Simulation summary

At the DFT-r2SCAN level, an O atom (bonded to 1 Ga and 3 Zn; 3.99 Å from the defect) at an O vacancy (charge 0; the missing O was bonded to 1 Ga and 3 Zn; nearest metals Ga at 1.5 Å, Zn at 1.6 Å, Zn at 2.7 Å, Zn at 2.8 Å and Zn at 3.1 Å) in amorphous gallium-zinc oxide (1:5 Ga:Zn) (remark: such values missed their lab check; a learned potential made the glass) shows a C_Q(¹⁷O) of 2.64 MHz and an electric field gradient asymmetry parameter of 0.45.

At the binary-encounter-Bethe (BEB) theory on G0W0 levels//ωB97X-D3(BJ) level, gaseous MoCl5(SH) (name: pentachloro(sulfanyl)molybdenum) (remark: not checked against measurements) shows a k$_{iz}$ (Maxwellian, T$_{e}$ = 2 eV) of 6.2e-16 m³/s, a k$_{iz}$ (Maxwellian, T$_{e}$ = 3 eV) of 5.6e-15 m³/s, a k$_{iz}$ (Maxwellian, T$_{e}$ = 5 eV) of 3.8e-14 m³/s and a k$_{iz}$ (Maxwellian, T$_{e}$ = 10 eV) of 2e-13 m³/s.

According to rev-vdW-DF2//r2SCAN+rVV10, the etch step *ZrF2 + *O + HF(g) + HF(g) → *ZrF2-F + *O-H + HF(g) (HF splitting its H-F bond over ZrF2 and O, with a second HF as the proton's relay) on fluorinated monoclinic ZrO2(001), with 7.5 bridging F per nm² (supercell cross-section 1.07 nm²) (remark: not checked against measurements; no saddle was found; the barrier from the intact adsorbed state is unknown) has an overall barrier height (greatest energy of any state above any preceding one, desorption steps included) of 0.56 eV.

At the PW6B95-D3(BJ)//ωB97X-D3(BJ) level, the homogeneous gas reaction of RhH(CO)$_{3}$ with N$_{2}$O yielding RhH(O)(CO)$_{3}$ and N$_{2}$ by transfer of an oxygen atom (remark: the same calculation in ωB97M-V missed its lab check on activation energies; part of the path wasn't followed, so the barrier may be higher; a far lower saddle may exist) shows an activation enthalpy at 298 K relative to the separated reactants on the singlet surface of 200.1 kJ mol⁻¹.

According to DFT-PBEsol, a 6-atom Zn cluster on bare β-Mo2N(001) (lowest flat-lying form) has a closest Zn···Zn contact within the cluster of 2.85 angstrom, a d$_{min}$(N_surf) of 2.09 angstrom, a Q$_{Bader}$ of the cluster of -0.26 e, a net Hirshfeld spin moment of the cluster of 0.0 μ_B and a cluster adhesion energy referenced to the unrelaxed gas-phase cluster in its supported shape (positive means bound) of 10.07 eV.

According to DFT-r2SCAN, a boron substitutional on gallium (BGa) in wurtzite GaN has a number of unpaired spins in charge state +1 of 1 and a number of unpaired spins in charge state 0 of 0.0.

According to LAK on r2SCAN geometries, an O atom (bonded to 2 In and 2 Zn; 2.85 Å from the defect) at interstitial H (charge +1; as a hydroxyl; nearest metals Zn at 2.4 Å, Zn at 2.4 Å, In at 2.6 Å, Ga at 2.7 Å and In at 2.9 Å) in amorphous In-Ga-Zn-O (In:Ga:Zn = 5:1:6) (remark: such values missed their lab check; a learned potential made the glass) has a C_Q(¹⁷O) of 2.11 MHz.

According to DFT-HSE06, the hydrogen interstitial (H_i) in the vicinity of the SiO$_{2}$–4H-SiC(1$\bar{1}$00) interface (5.6 Å into the 4H-SiC from interface 2, bonded to 1 C at charge +1, bonded to 4 Si at charge -1) (remark: one site in one model; this method missed its lab check) has an isotropic 1H hyperfine parameter at the most spin-polarized atom in charge state 0 of 1061.5 MHz.

At the r2SCAN-D4//ωB97X-D3(BJ) level, the gas-phase protolysis Ni(CH2CHCH2)Cp + CH3C(O)OH → Ni(CH2CHCH2)(CH3C(O)O) + CpH (remark: the same calculation in ωB97M-V missed its lab check on activation energies; part of the path wasn't followed, so the barrier may be higher) shows an activation enthalpy at 298 K relative to the separated reactants on the singlet surface of 43.2 kJ mol⁻¹.

At the DFT-r2SCAN level, an In atom (bonded to 5 O and 1 H; to 5 O without the defect; 2.20 Å from the defect) at an O vacancy with one H 3.6 Å away (charge -1; as H on metal; the missing O was bonded to 1 In, 2 Ga and 1 Zn; the metals nearest to the vacant site are Ga at 1.3 Å, In at 1.7 Å, Zn at 2.7 Å, Ga at 3.1 Å and Zn at 3.3 Å) in amorphous In-Ga-Zn-O (In:Ga:Zn = 2:1:3) (remark: not checked against measurements; a learned potential made the glass; metals trap two of the electrons, and in HSE06 such forms are almost never as stable as charge +1; without the cell's charged background, about 0.2 eV higher per unit of positive charge; with the core hole its sign may differ) shows an initial-state indium 1s core-electron binding energy minus its mean value in the film without defects of 0.10 eV and an initial-state chemical shift of the In 1s XPS binding energy from the same atom's defect-free value of -0.06 eV.

According to r2SCAN+rVV10//rev-vdW-DF2, CCHCHO* dissociation to CCHCO* + H* at the (111) surface of platinum (remark: the same calculation in rev-vdW-DF2 missed its lab check) has an E$_{TS}$ − E$_{IS}$, with the adsorbed reactant as initial state of 0.59 eV.

At the ωB97X-D3(BJ) level, the gas-phase protolysis Mo(OH)2Cl2 + H2O → Mo(OH)3Cl + HCl shows an entropy of activation along the spin-triplet route from free reactants at 298 K (1 bar standard state) of -159.9 J/(mol K) and a zero-point vibrational energy (ZPVE) contribution to the enthalpy of activation from the isolated reactants on the triplet surface of -3.6 kJ mol⁻¹.

According to HSE06-D3(BJ)//r2SCAN+rVV10, the etch step (*O)2Si(OH)2 + H2O(g) + H2O(g) → (*O)Si(OH)3 + *OH + H2O(g) (H2O breaking the Si-O back bond, with a second H2O as the proton's relay; once the site has reacted with 1 H2O) on (10$\bar{1}$0) face of α-quartz SiO$_{2}$ carrying 7.6 vicinal silanol groups per nm² (supercell cross-section 1.31 nm²) has a calculated energy gap E$_{g}$ of the thin slab with its surface states prior to the reaction of 7.45 eV, a vacuum-aligned HOMO level of the starting slab of -9.45 eV, a LUMO level of the slab before the etch step (E$_{vac}$ = 0) of -2.00 eV, a calculated band gap of the thin slab at the transition state, including surface states of 6.79 eV, a calculated gap between the highest occupied and lowest unoccupied levels of the thin slab, surface states included, after the step and loss of any gaseous product of 7.36 eV and a highest occupied energy level of the slab relative to vacuum after the reaction step and removal of any gaseous product of -8.79 eV.

According to PBEsol on r2SCAN+rVV10 geometries, a wurtzite Al$_{0.67}$Sc$_{0.33}$N(0001) film sandwiched between Ti-terminated TiN(111) electrodes under short-circuit conditions (8 cation planes thick, ordered alloy with zigzag chains of the rarer cation, rock-salt TiN strained to fit the film, abrupt single-domain model, polarized from bottom to top, with one N moved from the film's outermost layer into the electrode at the top interface, one per 55 Å², neutral cell) (remark: not checked against measurements; the electrode is strained by up to 5.6%) has an energy to transfer that N atom into the electrode of 7.99 eV.

At the DFT-PBEsol level, an individual N atom on the (0001) surface of Hf shows a minimum adatom–Hf distance in the ground-state adsorption geometry of 2.02 angstrom, a Δz from the clean surface's topmost atom, at the most stable binding site of 1.04 angstrom, an adatom local spin magnetic moment, magnitude, by Hirshfeld analysis at the energetically most favorable site of 0.00 μ_B and an energy in the hcp hollow less that in the fcc hollow of 0.028 eV.

According to BEEF-vdW on rev-vdW-DF2 geometries, an ordered monolayer of the carboxylic acid C7HF5O2 (R-COOH → RCOO* + ½ H2, R = pentafluorophenyl) on clean Ni(111) single-crystal surface (grafting density 3.85 molecules/nm², 2 per simulation cell) (remark: not checked against measurements; uncertain by about 0.2 μB) has a change in slab spin moment due to the molecular overlayer (ferromagnetic state) of 0.2 μB per molecule.